Calculated properties

With PBEsol, we obtain for Zn₂Au₅Mg [I4/mmm] a density of states within about 0.2 eV of the Fermi level of 0.232 states/eV per atom, a shear modulus (Hill average) of 32.34 GPa, a Young's modulus (Hill average) of 90.09 GPa, an elastic constant C11 of 184.4 GPa, an elastic constant C13 of 131.0 GPa and an elastic constant C33 of 160.0 GPa.
With GAM, we obtain for tetragonal U₃Si (+3.6% biaxial strain in the (100) plane, other dimensions held) a density of states within about 0.2 eV of the Fermi level of 2.820 states/eV per atom.
Calculations on TaW4Cr4 [I4/mmm] (at 3 GPa) with HSE06 yield a density of states within about 0.2 eV of the Fermi level of 0.377 states/eV per atom.
With r2SCAN, we obtain for β-PtTi a density of states within about 0.2 eV of the Fermi level of 1.279 states/eV per atom, a mean Fermi velocity of 4.180 10⁵ m/s and an energy relative to the Pmma structure of 163.7 meV/atom.
Calculations on PdSrPO₆ [P312] with r2SCAN (remark: doubtful: the average over energy may be far from the value at the Fermi level itself, and can even change the other way) yield a density of states within about 0.2 eV of the Fermi level of 0.578 states/eV per atom.
With HISS, we obtain for Zn₄RhIrSr₂ [Amm2] (+1.12% shear strain between [001] and [100]) a density of states within about 0.2 eV of the Fermi level of 0.416 states/eV per atom, an energy relative to the unstrained cell of 0.120 meV/atom and a shear stress of 0.157 GPa.
Calculations on Au3CuIn2 [P3m1] with optB86b-vdW yield a density of states within about 0.2 eV of the Fermi level of 0.330 states/eV per atom.
Calculations on Pt₅IrMo₂ [Amm2] with SOGGA yield a density of states within about 0.2 eV of the Fermi level of 0.839 states/eV per atom.
Calculations on Ga₂Ni₄CdMg [Cmmm] with HSE03 yield a density of states within about 0.2 eV of the Fermi level of 0.446 states/eV per atom.
Calculations on Pb2MgZnSe4 [Pmmm] with OFR2 yield a density of states within about 0.2 eV of the Fermi level of 0.154 states/eV per atom.
With PBEsol, we obtain for Fe2NiAl3 [P4/mmm] (on the lattice of Fe2IrAl3) a density of states within about 0.2 eV of the Fermi level of 0.823 states/eV per atom, a spin polarisation near the Fermi level of -57.25 % and a largest spin moment on one atom of 0.489 μB.
With PBEsol, we obtain for L10 RhV (at 6 GPa) a density of states within about 0.2 eV of the Fermi level of 1.044 states/eV per atom and a mean Fermi velocity of 4.569 10⁵ m/s.
With HSE06, we obtain for ZnCu₃Ca₂ [R3̄m] a density of states within about 0.2 eV of the Fermi level of 0.350 states/eV per atom.
With PBEsol, we obtain for α-Ta a density of states within about 0.2 eV of the Fermi level of 1.330 states/eV per atom and a mean Fermi velocity of 6.051 10⁵ m/s.
Calculations on Ta2Zn [Fmmm] (-1% uniaxial strain along [010]) with SCAN yield a density of states within about 0.2 eV of the Fermi level of 0.714 states/eV per atom and a mean Fermi velocity of 4.714 10⁵ m/s.
Calculations on WCo4Rh4 [Cm] (+1% biaxial strain in the (100) plane) with HSE06 yield a density of states within about 0.2 eV of the Fermi level of 0.435 states/eV per atom, a spin polarisation near the Fermi level of -30.93 % and a largest spin moment on one atom of 2.243 μB.